At the r²SCAN on r²SCAN+rVV10 geometries level, intact adsorbed HCl on bare Ru(0001) (coverage 0.99 per nm²) (remark: at best metastable, as a reacted form is lower) shows a work function with the adsorbate of 4.59 eV.